Simulation summary

LaAg₂Ga₂ (I4/mmm) | r²SCAN | principal component of the electric field gradient at the gallium site 1.70 ×10²¹ V/m² | (Vxx − Vyy)/Vzz at the Ga site 0.00 | size of the Ga NMR quadrupolar coupling CQ 7.04 MHz | position of the highest-frequency peak in the gallium NQR spectrum 3.52 MHz
Pd₇ZnAs₂ (I4/mmm) | r²SCAN | number of electrons in occupied 4p states per As atom 3.5 | As 4p-band center vs. EF (occupied states) -4.96 eV
CeRuSi₂ (P2₁/m) | r²SCAN | mean Bader effective charge QB of Ce 1.47 e | mean Bader effective charge QB of Ru -1.22 e | mean Bader effective charge QB of Si -0.13 e
CuAuAl₄ (P4/mmm) | r²SCAN | formation enthalpy -0.34 eV/atom
BaPbCu₂F₈ (I422) | r2SCAN shifted to the HSE06 gap | ordinary refractive index at 589 nm 1.59 | nc(589 nm) 1.61
K2InCl5·H2O (Pnma) | HSE06 | theoretical band-gap energy 5.08 eV
RbKHg₂As₂ (P3̄m1) | r2SCAN+rVV10 | C11 88.2 GPa | C12 37.7 GPa | C13 11.9 GPa | C33 32.0 GPa | C44 14.9 GPa | C14 1.5 GPa
Al₄CON₂ (I4̄2m) | r²SCAN | valence-band separation Ev1 − Ev2 0.49 eV
RhIrGa₂ (Fm3̄m) | r²SCAN | ε2 at 3 eV excluding the intraband (Drude) term 13 | ε2 at 5 eV excluding the intraband (Drude) term 5.4
CsRb₂PtO₄ (Immm) | r²SCAN | largest spin magnetic moment in an atom-centered sphere 0.86 Bohr magnetons
Sc₃Mg₃In₂ (Pm) | r²SCAN | mean Bader effective charge QB of Sc 1.13 e | mean Bader effective charge QB of Mg 0.73 e | mean Bader effective charge QB of In -2.80 e
La6Rh2In (C2/m) | r²SCAN | bare Drude plasma energy 2.80 eV | lowest of the three principal unscreened plasma energies 2.70 eV | lowest plasmon frequency 10.96 eV | plasmonic quality factor −ε1/ε2 at 633 nm 0.20 | solar absorptance of an opaque sample 39 % | T_vis of a 10 nm film 23 %